Calculated properties

Compound; Space group; Case; Theory; Remark; Result
NbRuRhCo; Pmmm; +4.5% biaxial strain in the (001) plane, other dimensions held; DFT-PBEsol; -; "mean distance to the nearest neighbour 2.726 Å; shortest distance from Ru to its first shell of neighbours 2.726 Å; longest distance from Ru to its first shell of neighbours 2.769 Å"
ScHfCu2; Pm; -; DFT-PBEsol; doubtful; "mean distance to the nearest neighbour 2.621 Å; lattice constant a 3.222 Å; lattice constant b 4.280 Å; lattice constant c 4.845 Å; β of the conventional cell 97.77 °; mean distance from the Hf site to its 7 nearest neighbours 2.723 Å"
niobium mononitride (NbN); Fm-3m; on the lattice of HfN; DFT-PBEsol; -; "mean distance to the nearest neighbour 2.253 Å; mean distance from the Nb site to its 6 nearest neighbours 2.253 Å"
trinickel tellurate (Ni3TeO6); R3; -3% biaxial strain in the (0001) plane, other dimensions held; DFT-r2SCAN; -; "mean distance to the nearest neighbour 1.936 Å; shortest distance from Te to its first shell of neighbours 1.901 Å; longest distance from Te to its first shell of neighbours 1.951 Å"
WMoN2; P-3m1; +1% biaxial strain in the (0001) plane, other dimensions held; DFT-PBEsol; -; "mean distance to the nearest neighbour 2.178 Å; shortest distance from N to its first shell of neighbours 2.175 Å; longest distance from N to its first shell of neighbours 2.186 Å"
CoFe3; P4/mmm; +1.5% biaxial strain in the (001) plane, other dimensions held; DFT-PBEsol; -; "mean distance to the nearest neighbour 2.448 Å; shortest distance from Co to its first shell of neighbours 2.446 Å; longest distance from Co to its first shell of neighbours 2.446 Å"
molybdenum monophosphide (MoP); P63/mmc; +3% biaxial strain in the (10-10) plane, other dimensions held; DFT-PBEsol; -; "mean distance to the nearest neighbour 2.478 Å; shortest distance from Mo to its first shell of neighbours 2.473 Å; longest distance from Mo to its first shell of neighbours 2.506 Å"
CaCl2; -; sheet, -1.2% biaxial strain in its plane; DFT-r2SCAN; -; "mean distance to the nearest neighbour 2.741 Å; height between the outermost atoms 2.862 Å; shortest distance from Ca to its first shell of neighbours 2.741 Å; longest distance from Ca to its first shell of neighbours 2.741 Å"
WMo3SeTe7; -; two-dimensional structure, +0.5% biaxial strain in its plane; DFT-PBEsol; -; "mean distance to the nearest neighbour 2.694 Å; height between the outermost atoms 10.65 Å; shortest distance from Mo to its first shell of neighbours 2.599 Å; longest distance from Mo to its first shell of neighbours 2.926 Å"
zinc monoantimonide (ZnSb); Pbca; on the lattice of ZnBi; DFT-PBEsol; -; "mean distance to the nearest neighbour 2.719 Å; mean distance from the Sb site to its 5 nearest neighbours 2.820 Å"
WVS4; P-6m2; +1% biaxial strain in the (0001) plane, other dimensions held; PBE+D3(BJ); -; "mean distance to the nearest neighbour 2.382 Å; shortest distance from S to its first shell of neighbours 2.353 Å; longest distance from S to its first shell of neighbours 2.412 Å"
Sr2ZnMoO6; Fm-3m; +2% uniaxial strain along [001], other dimensions held; DFT (LDA); -; "mean distance to the nearest neighbour 2.076 Å; shortest distance from O to its first shell of neighbours 1.886 Å; longest distance from O to its first shell of neighbours 2.076 Å"
ordered Ge0.375Si0.625; P3m1; +5.4% shear strain between [1-100] and [11-20]; DFT-PBE; -; "mean distance to the nearest neighbour 2.391 Å; shortest distance from Ge to its first shell of neighbours 2.399 Å; longest distance from Ge to its first shell of neighbours 2.458 Å"
Ni2Pt2GeSi3; Pm; on the lattice of Ir2Pt2GeSi3; DFT-PBE; -; "mean distance to the nearest neighbour 2.394 Å; mean distance from the Ni site to its 10 nearest neighbours 2.632 Å"
ordered PtGe0.125Si0.875; Pm; -3% uniaxial strain along [001], other dimensions held; DFT-PBEsol; -; "mean distance to the nearest neighbour 2.408 Å; shortest distance from Ge to its first shell of neighbours 2.477 Å; longest distance from Ge to its first shell of neighbours 2.846 Å"
Mg2GeSiN4; P21; +1% biaxial strain in the (010) plane, other dimensions held; DFT-PBEsol; -; "mean distance to the nearest neighbour 1.864 Å; shortest distance from Si to its first shell of neighbours 1.754 Å; longest distance from Si to its first shell of neighbours 1.778 Å"
Cu2GaAlS4; I-4; on the lattice of Cu2GaAlSe4; DFT-PBEsol; -; "mean distance to the nearest neighbour 2.388 Å; mean distance from the S site to its 4 nearest neighbours 2.406 Å"
cubic thorium oxide; -; +3.6% shear strain between [001] and [110]; DFT-r2SCAN; -; "mean distance to the nearest neighbour 2.392 Å; shortest distance from O to its first shell of neighbours 2.392 Å; longest distance from O to its first shell of neighbours 2.461 Å"
MgZn6O7; Cm; +1.5% biaxial strain in the (001) plane, other dimensions held; DFT-PBE; -; "mean distance to the nearest neighbour 2.016 Å; shortest distance from O to its first shell of neighbours 2.003 Å; longest distance from O to its first shell of neighbours 2.031 Å"
InGa2P3; R3; on the lattice of InGa2As3; DFT-PBEsol; -; "mean distance to the nearest neighbour 2.475 Å; mean distance from the P site to its 4 nearest neighbours 2.516 Å"
BaTeF6; Fdd2; +2% uniaxial strain along [010], other dimensions held; DFT-r2SCAN; -; "mean distance to the nearest neighbour 2.125 Å; shortest distance from Ba to its first shell of neighbours 2.612 Å; longest distance from Ba to its first shell of neighbours 3.121 Å"
Pb3Si5; Amm2; +3.6% shear strain between [001] and [010]; DFT-PBEsol; -; "mean distance to the nearest neighbour 2.479 Å; shortest distance from Si to its first shell of neighbours 2.368 Å; longest distance from Si to its first shell of neighbours 2.765 Å"
Ga3AsSb2; Imm2; +3.6% shear strain between [010] and [001]; DFT-r2SCAN; -; "mean distance to the nearest neighbour 2.524 Å; shortest distance from Ga to its first shell of neighbours 2.445 Å; longest distance from Ga to its first shell of neighbours 2.675 Å"
Sc2MnS4Cl2; I4/mmm; +2.25% shear strain between [110] and [001]; DFT-PBE; -; "mean distance to the nearest neighbour 2.404 Å; shortest distance from S to its first shell of neighbours 2.293 Å; longest distance from S to its first shell of neighbours 2.561 Å"
orthorhombic tridymite (silicon dioxide); C2221; +2.4% uniaxial strain along [100], other dimensions held; DFT-PBE; -; "mean distance to the nearest neighbour 1.619 Å; shortest distance from Si to its first shell of neighbours 1.613 Å; longest distance from Si to its first shell of neighbours 1.626 Å"
FeCo3; P4/mmm; +2% biaxial strain in the (100) plane, other dimensions held; DFT-PBE; -; "mean distance to the nearest neighbour 2.508 Å; shortest distance from Fe to its first shell of neighbours 2.509 Å; longest distance from Fe to its first shell of neighbours 2.600 Å"
Cu2TlSe2; I4/mmm; +3% uniaxial strain along [100], other dimensions held; DFT-r2SCAN; -; "mean distance to the nearest neighbour 2.653 Å; shortest distance from Se to its first shell of neighbours 2.450 Å; longest distance from Se to its first shell of neighbours 2.470 Å"
WMoSe4; -; sheet, +1.6% biaxial strain in its plane; DFT-PBE; -; "mean distance to the nearest neighbour 2.554 Å; height between the outermost atoms 3.312 Å; shortest distance from Mo to its first shell of neighbours 2.554 Å; longest distance from Mo to its first shell of neighbours 2.560 Å"
zeta-niobia; -; +1.6% uniaxial strain along [010], other dimensions held; DFT-PBEsol; -; "mean distance to the nearest neighbour 1.862 Å; shortest distance from O to its first shell of neighbours 1.802 Å; longest distance from O to its first shell of neighbours 2.206 Å"
Ba2ZrTiO6; Imm2; on the lattice of Pb2ZrTiO6; DFT-PBE; -; "mean distance to the nearest neighbour 2.178 Å; mean distance from the Ba site to its 5 nearest neighbours 2.883 Å"
CoNi; P4/mmm; +1.5% biaxial strain in the (001) plane, other dimensions held; DFT-PBEsol; -; "mean distance to the nearest neighbour 2.463 Å; shortest distance from Ni to its first shell of neighbours 2.465 Å; longest distance from Ni to its first shell of neighbours 2.480 Å"
AlBNP; P3m1; on the lattice of GaBNP; DFT-PBE; -; "mean distance to the nearest neighbour 1.793 Å; mean distance from the Al site to its 3 nearest neighbours 1.937 Å"